Calculated properties

MS-PBEl gives Hf2N in I41/amd (on the lattice of Ti2N) a density of states within about 0.2 eV of the Fermi energy of 0.376 states/eV per atom. mBEEF predicts that rhombohedral ZnNiCo2Mg4 in R-3m has a calculated Eg of 0.00 eV. rev-vdW-DF2 gives trigonal Bi6SeTe8 in P3m1 (remark: doubtful: the gap is so narrow that the bands may be inverted) a hole effective mass (harmonic mean over directions) of 0.104 m_0. rev-vdW-DF2 predicts that RuO4 in C2/c (at 1.5 GPa) has a calculated minimum vertical band gap of 2.311 eV.